Calculated properties

MgCdSe2 [P-4m2] by a thermal average over PBEsol's bands (fitted to HSE06's) => electrons' conductivity mass on HSE06's bands 0.181 mₑ
ZnCdTe₂ [I4̄2d], carriers: electrons by a thermal average over PBEsol's bands (fitted to HSE06's, with spin-orbit coupling) => electrons' conductivity mass on HSE06's bands 0.113 mₑ
ZnAlAsS [R3m] by a thermal average over PBEsol's bands (fitted to HSE06's) => electrons' conductivity mass on HSE06's bands 0.211 mₑ
SrZn2O3 [Pmn21], carriers: electrons by a thermal average over PBEsol's bands (fitted to HSE06's) => electrons' conductivity mass on HSE06's bands 0.330 mₑ